With r²SCAN+rVV10, we obtain for the etch step (*Si)2(*SiCl)SiCl + Br2(g) → (*Si)2SiBrCl + *SiBrCl (Br2 breaking the Si-Si dimer bond) on (2×1)-reconstructed Si(100) surface with each dimer atom capped by a single Cl (periodic slab with a lateral area of 1.18 nm²) (remark: this method missed its lab check on barriers; a ligand bridges two atoms, which the equation doesn't show; a lower path may exist) a reverse barrier of 1.10 eV.

Calculations on the etch step (*O)HfF3 + HF(g) + H2O(g) → *OH + HfF4(g) + H2O(g) (HF breaking the last Hf-O back bond, with H2O as the proton's relay; once the site has reacted with 2 HF; Hf in place of the reacting Si atom; the site also has a dative bond to *OH) on single-silanol-terminated (101) surface of α-cristobalite SiO2 with a hydroxyl density of 4.9 nm⁻² (periodic slab with a lateral area of 1.63 nm²) with rev-vdW-DF2//r²SCAN+rVV10 (remark: r2SCAN+rVV10 missed its lab check on barriers; a barrierless path may exist; a higher saddle may lie on the way; the reference surface relaxed to a lower form; the saddle covers only a later part of the step; the saddle covers only part of the step) yield a reverse barrier (from an intermediate) of 0.43 eV.